Computed values

MoWS₂Se₂ (P-6m2, No. 187), +1.5% equibiaxial strain in (0001); PBE+D3(BJ); out-of-plane strain ε⊥ for the (0001) orientation -0.519 %